Computed values

We ran DFT-r2SCAN on Ag4La3Pd2 [C2/m] and found that its resistivity–mean free path product along the worst axis is 24.5 ×10⁻¹⁶ Ω m². When ordered MgIn0.2Ga0.8 [P4/mmm] is calculated with DFT-r2SCAN, the resistivity–mean free path product along the worst axis is 8.26 ×10⁻¹⁶ Ω m².